With MACE-MPA-0 (machine-learned potential), we obtain for a neutral C vacancy (next to 1 Si and 3 W) in WSiC2 (P3m1) (36-atom cell, from the pure elements) a defect formation energy of 0.57 eV.

Calculations on the (10-10) facet of Nb2CO (R-3m, no. 166) (thickness t = 5.5 Å) with DFT (PBE) yield a density of states within about 0.2 eV of the Fermi level of 0.496 states/eV per atom.

Calculations on the point defect V_Nb (q = 0) in orthorhombic potassium niobate (30-site supercell) with DFT (PBE) yield a calculated widest gap near the Fermi level of 1.495 eV and a calculated gap between filled and empty levels of 1.104 eV.

Measurements on TiO2 (rutile, P42/mnm) find a mean surface energy of 2.2 J/m² (surface enthalpy). Calculations on the (110) facet of titanium dioxide(B) (C2/m, no. 12) (thickness t = 7.2 Å) with MACE-MPA-0 (machine-learned potential) yield a surface energy of 0.51 J/m2.

Calculations on the (10-11) facet of hexagonal silver oxide (P-3m1, no. 164) (thickness t = 12.1 Å) with r2SCAN+rVV10 yield a density of states at the Fermi level of 0.643 states/eV per atom.

Calculations on the point defect Ga_Mg in magnesium metasilicate (C2/m, no. 12) (1 of 6 replaced) with DFT (PBE) yield a lattice constant a of 11.10 Å, a lattice constant b of 2.840 Å, a lattice constant c of 6.383 Å, a mean distance from the doped site to its 6 nearest neighbours of 2.254 Å and a change in volume per atom of 2.906 %.

With DFT (PBE), we obtain for the (010) facet of BaSnS2 (P21/c, no. 14) (thickness t = 6.0 Å) (remark: doubtful: it includes the strain energy of another functional's geometry) a surface energy of 0.16 J/m2.

With DFT (PBEsol), we obtain for a neutral Sn-on-Ti antisite in TiSnS3Se (P3m1) (24-atom cell, from the pure elements) (remark: doubtful: it includes the strain energy of another functional's geometry) a defect formation energy of 2.92 eV.

Calculations on a 2D form of PbSnO2 (I-4m2, no. 119) (2L) with vdW-DF2 yield an electron affinity of 2.85 eV.

Calculations on the point defect Si_In in indium antimonide (1 of 16 replaced) with r2SCAN meta-GGA yield a lattice constant a of 6.545 Å, a mean distance from the doped site to its 4 nearest neighbours of 2.653 Å and a change in volume per atom of -0.601 %.

With r2SCAN meta-GGA, we obtain for the point defect Sn_Pb (q = 0) (site 2 of 2) in Pb3Ti2SnO9 (Cmm2, no. 35) (30-site supercell, all Δμ = 0 relative to the elemental phases) (remark: doubtful: it includes the strain energy of another functional's geometry) a defect formation energy of 0.39 eV.

With r2SCAN meta-GGA, we obtain for the point defect Sb_Pb in PbSn2SSe2 (P3m1, no. 156) (1 of 4 replaced) a lattice constant a of 4.290 Å, a lattice constant c of 10.36 Å, a mean distance from the doped site to its 6 nearest neighbours of 2.928 Å and a change in volume per atom of 0.506 %.

With vdW-DF2, we obtain for L12 VIr3 a density of states within about 0.4 eV of the Fermi level of 0.675 states/eV per atom.

Calculations on the (110) facet of RuFe2Ni (P4/mmm, no. 123) (thickness t = 6.3 Å) with DFT (PBEsol) yield a work function of 4.71 eV.

With DFT-LDA, we obtain for the (11-20) facet of ordered Cd0.5Hg0.5S0.5Se0.5 (R3m, no. 160) (thickness t = 4.3 Å) an ionization energy of 5.88 eV.

Calculations on the (110) facet of KNaSe (F-43m, no. 216) (thickness t = 10.3 Å) with HSE06@PBE yield a calculated smallest direct gap of 2.812 eV.